Au$_2$NiSn [P4/mmm]
functional: PBEsol+SOC
density of states within about 0.2 eV of the Fermi energy: 0.642 states/eV per atom

K$_2$TiBr$_4$I$_2$ [C2/m]
functional: SCAN
strong optical absorption onset E$_{onset}$ at 10 μm⁻¹: 1.659 eV
R at 589 nm: 15.40 %
index of refraction at 589 nm: 1.932
589 nm extinction coefficient: 0.733
index of refraction at 193 nm: 1.763
193 nm extinction coefficient: 0.259

Pt$_3$TiTeSe$_7$ [Cm], +1.6% (001) biaxial strain
functional: rev-vdW-DF2
density of states within about 0.4 eV of the Fermi energy: 0.302 states/eV per atom
E$_{strained}$ − E$_{unstrained}$: 2.377 meV/atom
average in-plane normal stress (+ tensile, − compressive): 1.131 GPa

C$_4$H$_{12}$I$_4$N$_2$ [P$\bar{1}$]
functional: DD-RSH-CAM
calculated E$_g$^dir: 3.562 eV

Li$_2$CdSiTe$_4$ [I$\bar{4}$2m]
functional: PBEsol+D3(BJ)
bulk modulus B$_0$: 38 GPa

FeNi5 [P-62m], on the lattice of PdNi5
functional: PBEsol
mean nearest-neighbor separation: 2.501 Å
mean bond length between the Fe site and its 12 nearest neighbours: 2.515 Å

Mn$_3$Pt$_5$ [P2/m], -0.5% (001) biaxial strain
functional: HSE06
density of states within about 0.4 eV of the Fermi energy: 0.360 states/eV per atom
maximum spin magnetic moment on a single atom: 4.290 μ_B

NbSn2PtTe8 [P3m1]
functional: rev-vdW-DF2
density of states within about 0.4 eV of the Fermi energy: 0.585 states/eV per atom